Q: What does DFT-LDA give for antipolar Pbca-Hf₀.₅Zr₀.₅O₂ with 6.25% of the host cations replaced by silicon (polar-phase (111) in-plane lattice, ε_∥ = +2%, this phase in its lowest-energy epitaxial orientation, single quasirandom Hf₁₅Zr₁₅Si₂O₆₄ supercell) (remark: not checked against measurements)?
A: The energy relative to the monoclinic film is 39.3 meV per formula unit.

Q: What does r2SCAN+rVV10 give for tetragonal (P42/nmc) ZrO₂:Gd with Gd at a cation-site fraction of 6.25% and compensating V_O at an O-site fraction of 1.56% (polar-phase (111) in-plane lattice, ε_∥ = +3%, this phase in its lowest-energy epitaxial orientation, single quasirandom Zr₃₀Gd₂O₆₃ supercell) (remark: this method missed its lab check; the tetragonal cell is distorted, and is tetragonal only on average)?
A: The energy relative to the monoclinic film is 9.2 meV per formula unit.

Q: What does r2SCAN+rVV10 give for antipolar Pbca-HfO₂ with 6.25% of the host cations replaced by silicon (polar-phase (111) in-plane lattice, ε_∥ = +3%, this phase in its lowest-energy epitaxial orientation, single quasirandom Hf₃₀Si₂O₆₄ supercell) (remark: not checked against measurements)?
A: The energy relative to the monoclinic film is 78.3 meV per formula unit.

Task: estimate the r²SCAN result for the tetragonal polymorph of ZrO₂ (P42/nmc) with silicon replacing 6.25% of the host cations (polar-phase (001) in-plane lattice, ε_∥ = 0%, this phase in its lowest-energy epitaxial orientation, single quasirandom Zr₃₀Si₂O₆₄ supercell) (remark: the same calculation in r2SCAN+rVV10 missed its lab check; the tetragonal cell is distorted, and is tetragonal only on average).
Answer: energy relative to the monoclinic film -12.8 meV per formula unit

Q: What does HSE06 on r2SCAN+rVV10 geometries give for tetragonal (P42/nmc) ZrO₂:Al with Al at a cation-site fraction of 6.25% and compensating V_O at an O-site fraction of 1.56% (polar-phase (111) in-plane lattice, ε_∥ = +3%, this phase in its lowest-energy epitaxial orientation, single quasirandom Zr₃₀Al₂O₆₃ supercell) (remark: the same calculation in r2SCAN+rVV10 missed its lab check; the tetragonal cell is distorted, and is tetragonal only on average)?
A: The energy relative to the monoclinic film is 12.0 meV per formula unit.

Q: What does r2SCAN+rVV10 give for the polar Pca2₁ phase of HfO₂ with 6.25 cat.% Al and compensating vacancies on 1.56% of O sites (polar-phase (001) in-plane lattice, ε_∥ = +3%, this phase in its lowest-energy epitaxial orientation, single quasirandom Hf₃₀Al₂O₆₃ supercell) (remark: not checked against measurements)?
A: The energy relative to the monoclinic film is 75.9 meV per formula unit.

Q: What does r²SCAN give for the antipolar Pbca phase of Hf₀.₅Zr₀.₅O₂ with Al substituted on 6.25% of the cation sites and 1.56% of the O sites vacant for charge compensation (polar-phase (111) in-plane lattice, ε_∥ = +3%, this phase in its lowest-energy epitaxial orientation, single quasirandom Hf₁₅Zr₁₅Al₂O₆₃ supercell) (remark: not checked against measurements)?
A: The energy relative to the monoclinic film is 51.7 meV per formula unit.

Q: What does HSE06 on r2SCAN+rVV10 geometries give for Ge-substituted Pca2₁ Hf₀.₅Zr₀.₅O₂, 6.25% of cation sites (polar-phase (001) in-plane lattice, ε_∥ = +3%, this phase in its lowest-energy epitaxial orientation, single quasirandom Hf₁₅Zr₁₅Ge₂O₆₄ supercell) (remark: not checked against measurements; the best-oriented polar phase is strongly distorted)?
A: The energy relative to the monoclinic film is 68.9 meV per formula unit.

Task: estimate the GGA-PBEsol result for antipolar Pbca-ZrO₂ with 6.25% of the host cations replaced by germanium (polar-phase (111) in-plane lattice, ε_∥ = +3%, this phase in its lowest-energy epitaxial orientation, single quasirandom Zr₃₀Ge₂O₆₄ supercell) (remark: not checked against measurements).
Answer: energy relative to the monoclinic film 88.8 meV per formula unit

Q: What does HSE06 on r2SCAN+rVV10 geometries give for tetragonal (P42/nmc) ZrO2 with Y on 6.25% of the cation sites and compensating vacancies on 1.56% of the O sites (clamped to the polar phase's (111) plane at +3% biaxial strain, in its own lowest orientation, one quasi-random Zr30Y2O63 cell) (remark: the same calculation in r2SCAN+rVV10 missed its lab check; the tetragonal cell is distorted, and is tetragonal only on average)?
A: The energy relative to the monoclinic film is 21.3 meV per formula unit.